* Cu2SO in Fmmm, no. 69: MS1 (remark: doubtful: the cell and its end members may not have kept one structure) energy relative to the composition-weighted average of CuO and CuS in their P42/mmc forms 102.6 meV per atom